First-principles data

lithium iridium telluride (LiIrTe2) (R-3m); r²SCAN+D3(BJ) (remark: without LO-TO splitting); highest Γ-point phonon frequency: 204 cm^-1
rubidium sodium platinum fluoride (RbNaPtF6) (P312); r2SCAN (remark: without LO-TO splitting); highest Γ-point phonon frequency: 588 cm^-1
Al6P3SbAs2 (Cm); MACE-MPA-0 (machine-learned potential) (remark: without LO-TO splitting); highest Γ-point phonon frequency: 403 cm^-1
K2CsAsO4 (I-42m), at 5 GPa; PBEsol (remark: without LO-TO splitting); highest Γ-point phonon frequency: 793 cm^-1
HgSb2Se2Cl2 (C2/m); PBEsol (remark: without LO-TO splitting); highest Γ-point phonon frequency: 201 cm^-1
Mn-Ru-Al compound MnRuAl (P4/nmm), on the lattice of MnFeAl; HSE06 (remark: without LO-TO splitting); highest Γ-point phonon frequency: 301 cm^-1
RbAgBr2 (R-3m); r2SCAN (remark: without LO-TO splitting); highest Γ-point phonon frequency: 117 cm^-1
Fe-Ga-Al compound Fe3GaAl2 (P4/mmm), -3.6% biaxial strain in the (001) plane; PBEsol (remark: without LO-TO splitting); highest Γ-point phonon frequency: 366 cm^-1